When MgAg$_{2}$Au$_{2}$ (C2/m) is calculated with r2SCAN (remark: metallic, and in good metals electrons carry most of the heat), the K/μ is 3.43, the longitudinal sound velocity v$_{L}$ is 3.55 km s⁻¹, the speed of sound (transverse waves) is 1.63 km s⁻¹, the Debye velocity is 1.83 km s⁻¹, the Θ$_{D}$ is 211 K and the minimum phonon thermal conductivity is 0.56 W/mK.
When Pd$_{6}$SnSbTe (I4mm) is calculated with r2SCAN (remark: metallic, and in good metals electrons carry most of the heat), the K/μ is 2.98, the longitudinal sound velocity v$_{L}$ is 4.07 km s⁻¹, the speed of sound (transverse waves) is 1.96 km s⁻¹, the Debye velocity is 2.20 km s⁻¹, the Θ$_{D}$ is 247 K and the minimum phonon thermal conductivity is 0.63 W/mK.
When alpha-B (R-3m) is calculated with r2SCAN, the K/μ is 1.02, the longitudinal sound velocity v$_{L}$ is 14.1 km s⁻¹, the speed of sound (transverse waves) is 9.20 km s⁻¹, the Debye velocity is 10.1 km s⁻¹, the Θ$_{D}$ is 1553 K and the minimum phonon thermal conductivity is 4.8 W/mK. As measured, B (phase not stated) has a longitudinal speed of sound of 14.2 km/s (ceramic, ultrasonic velocity), a transverse speed of sound of 9 km/s and a Debye temperature of 1250 K (mean value).
We ran r2SCAN on Sc$_{3}$Pd$_{2}$Si$_{3}$ (Cmcm) (remark: metallic, and in good metals electrons carry most of the heat) and found that its K/μ is 1.93, its longitudinal sound velocity v$_{L}$ is 6.36 km s⁻¹, its speed of sound (transverse waves) is 3.52 km s⁻¹, its Debye velocity is 3.92 km s⁻¹, its Θ$_{D}$ is 454 K and its minimum phonon thermal conductivity is 1.1 W/mK.
When ordered TiNi$_{2}$Ga$_{0.5}$Al$_{0.5}$ (P4/mmm) is calculated with r2SCAN (remark: metallic, and in good metals electrons carry most of the heat), the K/μ is 2.85, the longitudinal sound velocity v$_{L}$ is 6.15 km s⁻¹, the speed of sound (transverse waves) is 3.01 km s⁻¹, the Debye velocity is 3.38 km s⁻¹, the Θ$_{D}$ is 434 K and the minimum phonon thermal conductivity is 1.3 W/mK.
We ran r2SCAN on HfNiRhAl (F$\bar{4}$3m) (remark: metallic, and in good metals electrons carry most of the heat) and found that its K/μ is 3.09, its longitudinal sound velocity v$_{L}$ is 5.08 km s⁻¹, its speed of sound (transverse waves) is 2.41 km s⁻¹, its Debye velocity is 2.72 km s⁻¹, its Θ$_{D}$ is 330 K and its minimum phonon thermal conductivity is 0.92 W/mK.
We ran r2SCAN on SrMg$_{3}$SnN$_{4}$ (Cm) and found that its K/μ is 1.94, its longitudinal sound velocity v$_{L}$ is 6.40 km s⁻¹, its speed of sound (transverse waves) is 3.54 km s⁻¹, its Debye velocity is 3.94 km s⁻¹, its Θ$_{D}$ is 486 K and its minimum phonon thermal conductivity is 1.3 W/mK.
When syngenite K$_{2}$Ca(SO$_{4}$)$_{2}$·H$_{2}$O is calculated with r2SCAN, the K/μ is 2.09, the longitudinal sound velocity v$_{L}$ is 4.97 km s⁻¹, the speed of sound (transverse waves) is 2.68 km s⁻¹, the Debye velocity is 3.00 km s⁻¹, the Θ$_{D}$ is 378 K and the minimum phonon thermal conductivity is 1.0 W/mK.
We ran r²SCAN+rVV10 on Ba5As2OSe (Cmc21) and found that its K/μ is 1.96, its longitudinal sound velocity v$_{L}$ is 3.25 km s⁻¹, its speed of sound (transverse waves) is 1.79 km s⁻¹, its Debye velocity is 2.00 km s⁻¹, its Θ$_{D}$ is 185 K and its minimum phonon thermal conductivity is 0.37 W/mK.
When Ge3TeSe2 (P3m1) is calculated with r²SCAN+rVV10, the K/μ is 1.46, the longitudinal sound velocity v$_{L}$ is 3.65 km s⁻¹, the speed of sound (transverse waves) is 2.18 km s⁻¹, the Debye velocity is 2.41 km s⁻¹, the Θ$_{D}$ is 248 K and the minimum phonon thermal conductivity is 0.53 W/mK.
We ran r2SCAN on TaWB$_{2}$ (Pmc2$_{1}$) (remark: metallic, and in good metals electrons carry most of the heat) and found that its K/μ is 1.63, its longitudinal sound velocity v$_{L}$ is 6.34 km s⁻¹, its speed of sound (transverse waves) is 3.68 km s⁻¹, its Debye velocity is 4.08 km s⁻¹, its Θ$_{D}$ is 550 K and its minimum phonon thermal conductivity is 1.6 W/mK.
We ran r2SCAN on LaCuAgSi2 (I-4m2) (remark: metallic, and in good metals electrons carry most of the heat) and found that its K/μ is 1.64, its longitudinal sound velocity v$_{L}$ is 5.37 km s⁻¹, its speed of sound (transverse waves) is 3.12 km s⁻¹, its Debye velocity is 3.46 km s⁻¹, its Θ$_{D}$ is 390 K and its minimum phonon thermal conductivity is 0.92 W/mK.